DFT-r2SCAN run on MoWSb3 [Cm] finished: Mo–neighbour distance averaged over the 8 closest atoms = 2.806 Å, W–neighbour distance averaged over the 8 closest atoms = 2.805 Å
DFT-r2SCAN run on monoclinic Mo4WAl [#12] finished: Mo–neighbour distance averaged over the 8 closest atoms = 2.709 Å